Formula; Space group; Case; experimental value; Theory; Remark; Result
monoclinic SmMoO4Cl; C2/m; -; -; DFT-HSE06; 4f levels left out; "calculated direct gap Eg^dir 4.29 eV; calculated band gap with SOC 3.90 eV"
trigonal Lu8Y7BiO24(20-21); P-3m1; -; -; DFT-r2SCAN; -; surface energy per unit area 1.40 J m-2
Ca2Zr3O8; C2/m; -; -; DFT-r2SCAN; -; magnetization M 0.00 μB/atom
orthorhombic YMoN2(103); Pnma; -; -; DFT-r2SCAN; -; surface energy per unit area 1.79 J m-2
orthorhombic NiPt5; Cmmm; -; -; DFT-r2SCAN; -; formation enthalpy -0.07 eV atom⁻¹
orthorhombic ordered TiGe0.5Si1.5; C222_1; interstitial F (F_i); -; DFT-r2SCAN; -; "Eb of one added F atom 0.68 eV; partial atomic volume of a single added F atom 15.0 Å³; F-induced change in net cell magnetic moment (one atom added) 0.00 μB"
trigonal K2Hg6Sn; P-3m1; -; -; r2SCAN+rVV10; -; bulk modulus 30 GPa
monoclinic Cu5Sn2Te7; C2; -; -; r2SCAN+rVV10; -; "elongation of the Wulff shape 1.03; Wulff shape flatness 1; fractional area of the dominant set of symmetry-equivalent faces on the Wulff polyhedron 24 %; average surface energy of the equilibrium crystal shape 0.53 J m-2; formation energy ΔEf for a 5 nm crystallite -0.044 eV atom⁻¹; Wulff shape sphericity Ψ 0.95"
tetragonal RbAg7Ta4Nb4O24(101); I4mm; -; -; DFT-r2SCAN; perhaps lowered by a distortion; surface energy per unit area 1.17 J m-2
D03 Fe3Si; -; -; saturation moment per atom 1.21 μB (D0_3 (AlFe3 type), 6.5 K); OFR2; -; magnetization M 1.24 μB/atom
tetragonal CdIn2SnAs4; I-42m; -; -; DFT-HSE06; -; calculated bandgap 0.34 eV
TiPtGa; P63/mmc; (10-12) surface; -; DFT-r2SCAN; -; surface energy per unit area 1.59 J m-2
tetragonal Cu2BeGeS4; I-42m; neutral S vacancy (V_S); -; DFT-r2SCAN; -; ΔM_tot per vacancy 0.00 μB
orthorhombic GeTe2; Fdd2; -; -; r2SCAN+rVV10; -; bulk modulus 18 GPa
K2LiFeO3; Cmme; -; -; r2SCAN+U; -; formation enthalpy -1.75 eV atom⁻¹
monoclinic ordered Sr0.5Ca0.5O2; C2; -; -; DFT-HSE06; -; calculated direct gap Eg^dir 5.70 eV